Calculated properties

When one Kr atom in amorphous H12Si108 (a-Si:H, 10 at.% H) is calculated with r²SCAN+rVV10 (remark: not checked against measurements; a learned potential made the glass), the binding energy at the deepest site in the host (free gas as zero, negative if bound, median across 5 cells) is 0.19 eV and the E_sol + ΔZPE (lowest-energy site, free-gas reference, negative if bound, median of 5 cells) is 0.20 eV.
When the reaction Sn* + 4 F* + 4 HBr(g) → Sn vacancy + SnBr4(g) + 4 HF(g) at a top Sn atom (originally bonded to 5 O and 1 F) on fluorinated rutile SnO2(110) (9.3 F/nm²) (lateral cell area of 1.29 nm²) is calculated with RPBE//r²SCAN+rVV10 (remark: r2SCAN+rVV10 missed its lab check on which materials etch; sensitive to the slab's thickness), the overall reaction energy, normalised to the number of atoms removed is 0.61 eV.
When a C–Ta defect pair (C_O–Ta_Hf) in HfO4Zr (Pc, No. 7) (polar orthorhombic phase, Hf and Zr in alternate (001) planes, charge 0, spin 1/2, on the O site with 2 Hf and 1 Zr at a mean 2.11 Å, about C1 symmetry, nucleus: Ta with 1 C at 1.97 Å and 6 O at 2.04 to 2.26 Å, part of the defect, 1.97 Å from the atom with the most spin) is calculated with HSE (remark: transition-metal guests' couplings missed their lab check; this charge is never the stable one; much of the isotropic part may be the PAW potential's error; the PAW potential made test molecules' isotropic parts too large; the orbital term is left out, and may be large; the isotropic part lacks core polarization; in a test radical the isotropic part was over 25% off the all-electron value), the smallest-magnitude principal value of the ¹⁸¹Ta hyperfine coupling tensor is -65.4 MHz, the A(¹⁸¹Ta) principal component (intermediate in magnitude) is -66.9 MHz and the ¹⁸¹Ta A-tensor principal component with the largest absolute value is -99.2 MHz.
When the Ir(C2H4)2(acac) adsorbate on Ir(211) in the presence of 7.7 pre-adsorbed NH per nm² (1.82 nm² cell, acac: acetylacetonate) is calculated with rev-vdW-DF2 (remark: this method missed its lab check on clean surfaces), the adsorption energy E_ads (negative = bound) is -1.46 eV.
We ran r²SCAN on a Zn atom (bonded to 4 O; 3.80 Å from the defect) at an O vacancy with one H 2.2 Å away (charge -1; as H on metal; the missing O was bonded to 1 In, 1 Ga and 1 Zn; the metals nearest to the vacant site are In at 1.6 Å, Ga at 1.7 Å, Zn at 2.5 Å, Zn at 2.7 Å and Ga at 3.7 Å) in InGaZnO4 in the amorphous phase (remark: not checked against measurements; a learned potential made the glass; metals trap two of the electrons, and in HSE06 such forms are almost never as stable as charge +1; without the cell's charged background, about 0.2 eV higher per unit of positive charge; with the core hole its sign may differ) and found that its Zn 1s XPS binding energy shift (initial-state approximation) referenced to the mean of all Zn sites in the defect-free film is 0.07 eV and its initial-state Zn 1s core-level shift (CLS) from the same atom's binding energy in the pristine structure is 0.06 eV.
When Si diffusion along the coincidence interface of Cu(111) with bcc Ta(110) (14:10 interface supercell, azimuthal rotation 10.2°, misfit strain of 3.1% and -2.7% taken up by Ta) is calculated with RPBE (remark: the same calculation in r2SCAN missed its lab check; an idealized interface; may depend on the cell's width), the Si_Cu–V_Cu pair migration barrier along [-101] is 0.90 eV and the Si_Cu–V_Cu pair migration barrier along [1-21] is 0.90 eV.
We ran ωB97M-V/C-PCM//B3LYP-D4 on Si-O scission of Si(C6H5)(OH)2-OSiH3 by H2O aided by H3PO4 in water, modelling a low-k film or a silane-derived monolayer (microsolvated by 3 extra waters, 1 mol/L etchant, associative route) (remark: this method missed its lab check) and found that its Gibbs free energy of association of the separated reactants into the reactant complex at 25 °C is 33.2 kJ mol⁻¹, its ΔG_TS1 relative to the sum of the isolated reactants (Si–O bond making, T = 25 °C) is 75.3 kJ mol⁻¹, its relative Gibbs energy of intermediate 1 (adduct, 25 °C, separated reactants = 0) is 66.1 kJ mol⁻¹, its relative free energy at 25 °C of the adduct formed as the second intermediate, with the sum of the isolated reactants set to zero is 91.8 kJ mol⁻¹ and its Gibbs free energy of the product complex relative to the separated reactants at 25 °C is 35.1 kJ mol⁻¹.
When the reaction SiH2Cl2 → SiH2Cl* + Cl* (dissociative adsorption) on bare Au(111) (1.16 nm² cell) is calculated with r²SCAN+rVV10 (remark: not checked against measurements), the adsorption energy prior to reaction, negative for binding is -0.52 eV and the reaction energy from separated reactants to product is -0.17 eV.
When a free-standing (111) film of 6 cation layers cut from monoclinic (P21/c) Hf0.5Zr0.5O2 (Hf and Zr in alternate planes, bare, doped with 1 Ge for Hf per 49 Å² cell, dopants in the second cation layer) is calculated with one-shot HSE06 on r²SCAN+rVV10 orbitals and geometries (remark: not checked against measurements), the solution energy (rutile GeO2 consumed, monoclinic HfO2 formed) is 0.700 eV per Ge.
When interstitial lithium near the interface between amorphous Al2O3 and the underlying amorphous InGa3Zn2O8 (0.6 Å into the amorphous Al2O3 from interface 2, bonded to 1 Al + 5 O at charge +1) is calculated with TASK (remark: one site in one model; shallow levels aren't counted), the stable charge q between the valence and conduction band edges of a-InGa3Zn2O8 is 1 e.
When a C–F defect pair (C_O–F_O) in ferroelectric orthorhombic HfO2 (charge 0, spin 1/2, on the O site with 3 Hf at a mean 2.10 Å and the O site with 4 Hf at a mean 2.18 Å, about C1 symmetry, nucleus: O with 3 Hf at 2.07 to 2.12 Å, 4.27 Å from the atom with the most spin) is calculated with PBEsol on HSE06 geometries (remark: this charge is never the stable one; the electron may be partly the host's own), the ¹⁷O Fermi contact term is -9.47 MHz, the axial component of the ¹⁷O hyperfine tensor, (A∥ − A_iso)/2 is -3.60 MHz, the ¹⁷O nuclear quadrupole coupling e²Qq/h is 1.62 MHz and the integrated spin magnetization in the atom's Voronoi volume is 0.022 electrons.
We ran r²SCAN+rVV10 on a top Ba atom (originally bonded to 7 F) carrying 2 Cl (the surface has 2 F fewer) on BaF2(111) (1.48 nm² cell) and found that its Bader atomic charge of Ba is 1.68 e, its Q_Bader(ligands, total) is -1.65 e, its displacement of the Ba atom away from the surface is 0.02 Å, its shortest Ba-surface bond distance, d_min is 2.58 Å and its number of surface atoms still bonded to the Ba atom is 5.
We ran HSE06-D3(BJ)//r²SCAN+rVV10 on the reaction Ti* + GeCl4(g) → [1 Ge in Ti's place]* + TiCl4(g) at a top Ti atom (originally bonded to 5 O) on bare r-TiO2(110) (r = rutile) (lateral cell area of 1.15 nm²) (remark: not checked against measurements; sensitive to the slab's thickness) and found that its energy of reaction for the conversion is 1.23 eV.
We ran RPBE//rev-vdW-DF2 on the elementary step SiCl3OC(CH3)(CHC(CH3)(O))* → SiCl3* + acac* on Sc/Si-terminated ScSi(010), axis setting c < a < b (acac: acetylacetonate) (remark: not checked against measurements; a lower, chelated state may have been missed) and found that its reaction energy with each species adsorbed separately is -1.76 eV.
When interstitial H near Si3N4-covered polar faces of Al0.25Ga0.75N (0.1 Å into the amorphous Si3N4 from interface 2, the N face, (000-1), of Al0.25Ga0.75N against Si3N4, bonded to 1 N at charge +1, bonded to 1 Si at charge -1, Fermi level at the VBM of Al0.25Ga0.75N, against H2 molecules) is calculated with HSE (remark: one site in one model; the H stays a proton, with its electrons on the stack's own atoms; not checked against measurements), the ΔH_f (q = 0) is 1.54 eV.
We ran CCSD(T)//ωB97X-D3(BJ) on the gas-phase dissociative ionization e⁻ + MoCp(NH2)2 → Mo(NH2)2⁺ + Cp + 2 e⁻ (remark: not checked against measurements; a ground state's spin is unsure) and found that its thermochemical threshold E_th(0 K) is 10.40 eV.
When a Zn atom (bonded to 4 O; 3.44 Å from the defect) at an O vacancy holding two H (charge 0; as two H on metals; the missing O was bonded to 4 Zn; nearest metals Zn at 1.7 Å, Zn at 2.0 Å, Zn at 2.1 Å, Zn at 2.6 Å and In at 3.1 Å) in non-crystalline In-Zn oxide of metal composition In:Zn = 1:5 is calculated with r²SCAN (remark: not checked against measurements; a learned potential made the glass; with the core hole its sign may differ), the Zn 1s XPS binding energy shift (initial-state approximation) referenced to the mean of all Zn sites in the defect-free film is -0.10 eV and the initial-state Zn 1s core-level shift (CLS) from the same atom's binding energy in the pristine structure is 0.03 eV.
We ran r²SCAN ΔSCF on a Mg–Si defect pair (Mg_Al–Si_Al) in rhombohedral AlLaO3 (charge 0, atom: Mg with 6 O at 1.99 to 2.06 Å, part of the defect) (remark: such values missed their lab check, which had only other elements; the frozen core may make Mg's shifts 10 to 20% too large) and found that its Mg 2p BE shift referenced to the magnesium-on-aluminum defect with charge -1 is 0.26 eV, its initial-state component of the Mg 2p XPS chemical shift, referenced to magnesium substituting for aluminum in the -1 charge state is 0.25 eV and its final-state component of the Mg 2p CLS (vs. Mg_Al with q = -1) is 0.01 eV.
When a C atom (in C9H24HfN3; bonded to 3 H, N and Hf) of the adsorbed product of the step Hf(NEtMe)4 → Hf(NEtMe)3* + NEtMe* on clean (0001) surface of β-Si3N4 (surface concentration Γ = 0.67 nm⁻²) is calculated with r²SCAN ΔSCF on r²SCAN+rVV10 geometries (remark: not checked against measurements; the surface is metastable, as it has a lower form; the product may have lower forms), the C 1s CLS referenced to C bonded to 3 H and N in free Hf(NMeEt)4, average of 4 like atoms is 1.90 eV, the initial-state component of the C 1s core-level shift (CLS) with respect to C bonded to 3 H and N in the free Hf(NEtMe)4 molecule, averaged over the 4 such atoms is 3.23 eV and the final-state (screening) contribution to the C 1s core-level shift relative to C bonded to 3 H and N in gaseous Hf(NEtMe)4, a mean over 4 such atoms is -1.33 eV.
We ran PBEsol at r²SCAN's lattice on Al incorporated on the In sublattice (Al_In) in bixbyite In2O3 (Ia-3, No. 206) (q = 0, point group S6) and found that its interatomic distance d_Al–O from the defect Al, averaged over 6 adjacent O atoms is 1.987 Å.
When V_O–H complex near the a-Al2O3/a-SiO2 interface (at a depth of 1.7 Å in amorphous SiO2 from interface 1) is calculated with HSE (remark: one site in one model; this method missed its lab check), the (+1/-1) charge transition level above the VBM of amorphous Al2O3 is 4.90 eV.
When an O atom (neighbours Zn at 2.04 Å (which has 4 O), In at 2.17 Å (5 O), In at 2.18 Å (5 O), In at 2.50 Å (5 O); 2.21 Å from the defect) at an O vacancy (charge +2; the missing O was bonded to 3 In and 1 Zn; nearest metals Zn at 2.1 Å, In at 2.4 Å, In at 2.5 Å, In at 3.0 Å and Zn at 3.7 Å) in amorphous In-Zn oxide (In:Zn = 2:1) is calculated with r²SCAN (remark: not checked against measurements; a learned potential made the glass; includes a lasting rearrangement of the glass; without the cell's charged background, about 0.2 eV higher per unit of positive charge; with the core hole its sign may differ), the O 1s XPS binding energy shift (initial-state approximation) referenced to the mean of all O sites in the defect-free film is 0.41 eV and the initial-state O 1s core-level shift (CLS) from the same atom's binding energy in the pristine structure is 0.55 eV.
When the ligand transfer F* + SiI(CH3)3 → I* + SiF(CH3)3, which hands I to a top Zn atom (originally bonded to 4 F and 1 O) on fluorinated (10-10) facet of wurtzite-phase ZnO carrying 11.9 F per square nanometre (lateral cell area of 1.34 nm²) is calculated with transition-state theory on rev-vdW-DF2//r²SCAN+rVV10 (remark: r2SCAN+rVV10 missed its lab check on barriers; a higher saddle may lie on the way; the surface is metastable, as it has a lower form), the log10 of the surface reaction rate constant in s⁻¹ at 150 °C, from the adsorbed state is 8.9, the log10 of the surface reaction rate constant in s⁻¹ at 250 °C, from the adsorbed state is 9.7 and the log10 of the surface reaction rate constant in s⁻¹ at 350 °C, from the adsorbed state is 10.2.
When the etch step (*C)CH3 + H(g) → *C• + CH4(g) (H• breaking the last C-C back bond; once the site has reacted with 2 H2) on diamond(100)-(2×1) with H on both atoms of every dimer, one each (lateral cell area of 1.01 nm²) is calculated with rev-vdW-DF2//r²SCAN+rVV10 (remark: r2SCAN+rVV10 missed its lab check on barriers; semilocal DFT tends to lower or remove radicals' barriers), the ΔE‡ relative to the adsorbed state is 0.37 eV, the energy of the transition state relative to the isolated reactants is 0.26 eV, the reverse activation energy from the adsorbed products is 4.32 eV and the overall activation barrier including product desorption (maximum energy increase from any state to a subsequent one) is 0.37 eV.